Simulation summary

ZrCoIn5 (P4/mmm) by r2SCAN → Co quadrupolar coupling magnitude 10.1 MHz, highest Co NQR frequency 2.16 MHz